First-principles data

With HSE06-D3//r2SCAN+rVV10, we obtain for AlMe2Cl adsorbed on GaN(0001), with NH2 on three in four of the top Ga atoms and NH3 on the rest (undissociated, 0.95 molecules/nm²) (remark: not checked against measurements; the slab has an unscreened polarization field) an E_ads (vs. ½ [AlMe2Cl]2) of -0.75 eV.
Calculations on [WO3(C2H4NO2)(OH)]²⁻(aq) (octahedral, singlet, ligand bound by 1 amine N and 1 carboxyl O; ligand, in any protonation state: glycinate) with B3LYP-D4/C-PCM with 12 explicit outer waters yield an average distance from tungsten to the coordinated carboxyl oxygen of 2.253 Å, a mean coordination bond length ⟨W–N(amine)⟩ of 2.352 Å, a mean bond length ⟨W–O_oxo⟩ of 1.791 Å, a W–O(H) bond length (avg.) of 2.040 Å, a hydrogen-bond number NHB (donor: solute, acceptor: outer waters) of 2 and a hydrogen-bond number NHB (donor: outer waters, acceptor: solute) of 9.
Calculations on an O atom (bonded to 1 In, 1 Ga and 1 Zn; to 1 In, 1 Ga and 2 Zn without the defect; 2.84 Å from the defect) at an O vacancy holding one H (charge +1; as H on metal; the missing O was bonded to 2 In and 1 Ga; nearest metals In at 2.0 Å, In at 2.2 Å, Ga at 2.9 Å, Ga at 3.1 Å and Zn at 3.2 Å) in low-density amorphous InGaZnO4 (5.53 g/cm³) with HSE06 on r2SCAN geometries (remark: such values missed their lab check; a learned potential made the glass) yield a NQCC C_Q for ¹⁷O of 4.92 MHz.
Calculations on an In atom (bonded to 5 O; 2.59 Å from the defect) at interstitial H (charge +1; as a hydroxyl; nearest metals Ga at 2.5 Å, In at 2.6 Å, In at 2.6 Å, Zn at 2.8 Å and In at 2.9 Å) in amorphous phase of In-Ga-Zn-O with 2:1:1 cation stoichiometry with DFT-r2SCAN (remark: such values missed their lab check, which had only other elements; a learned potential made the glass) yield a ¹¹⁵In C_Q of 143 MHz and a ηQ of 0.34.
With CCSD(T)//PBE0-D3(BJ), we obtain for the gas-phase reaction Si(iPr)(NMe2)3 → SiH(NMe2)3 + propene (remark: not checked against measurements) an enthalpy of reaction at 298 K of 110.8 kJ mol⁻¹.
With DFT-r2SCAN, we obtain for a Zn atom (bonded to 4 O; 3.69 Å from the defect) at interstitial H (charge -1; as a hydroxyl; nearest metals In at 2.3 Å, Zn at 2.4 Å, Zn at 2.6 Å, In at 2.7 Å and Zn at 2.7 Å) in amorphous indium-zinc oxide (1:3 In:Zn) (remark: such values missed their lab check; a learned potential made the glass; it may ionize in a larger cell; metals trap two of the electrons, and in HSE06 such forms are almost never as stable as charge +1) a C_Q (e²qQ/h) of ⁶⁷Zn of 17.9 MHz and a ηQ of 0.46.
With HISS, we obtain for an N dangling bond (backed by two Si) near the interface of Si3N4 on the polar faces of Al0.25Ga0.75N (3.3 Å into the amorphous Si3N4 from interface 2, the N face, (000-1), of Al0.25Ga0.75N against Si3N4, total charge 0, reaction: N• + H2 → N-H + H) (remark: one path at one site in one model; the released atom ends up bonded, not free; an end point may not be fully relaxed; not checked against measurements) an E(separated products) − E(separated reactants) of 0.02 eV.
With RPBE, we obtain for a single Rh adatom on bare tetragonal W2N(001), of the β-Mo2N type (remark: the same calculation in r2SCAN+rVV10 missed its lab check on barriers; the surface is metastable, as it has a lower form) an activation energy for adatom hopping along the easiest direction of 1.242 eV and a hopping diffusion barrier along the second easiest direction of 1.306 eV.
Calculations on diffusion of subsurface B toward the Al/Sc-terminated Al3Sc(111) surface (1.1 B atoms/nm², from the lowest-energy site at a depth of 2.15–4.3 Å to the lowest-energy site within 2.15 Å below the surface) with BEEF-vdW + harmonic transition-state theory on rescaled rev-vdW-DF2 geometries and vibrations (remark: not checked against measurements; a host atom moved far off its site) yield a log₁₀(k/s⁻¹) at 200 °C of -2.2, a log₁₀(k/s⁻¹) at 300 °C of 0.4 and a log₁₀(k/s⁻¹) at 400 °C of 2.2.
With a collision-limit estimate on ωB97M-V//PBE0-D3(BJ), we obtain for the gas-phase reaction Zr(tBu)(NMe2)3 → Zr(NMe2)3 + tBu (remark: not checked against measurements) a log₁₀ of the upper-bound high-pressure-limit rate coefficient in s⁻¹ at 200 °C of -8.6, a log₁₀ of the upper-bound high-pressure-limit rate coefficient in s⁻¹ at 300 °C of -3.6 and a log₁₀ of the upper-bound high-pressure-limit rate coefficient in s⁻¹ at 400 °C of 0.0.
Calculations on monoclinic ZrO2 with a (-101) twin boundary with DFT-r2SCAN yield a largest interstitial site radius, taken to the nearest atomic centre rather than the atom's surface of 2.24 Å.
Calculations on the ScCl2I···SiH2ClI product complex formed by gas-phase ligand exchange between ScCl3 and SiH2I2 (multiplicity: singlet) with PBE0-D3(BJ)//ωB97X-D3(BJ) (remark: not checked against measurements) yield a relative enthalpy at 298 K (vs. separated reactants) of -70.8 kJ mol⁻¹.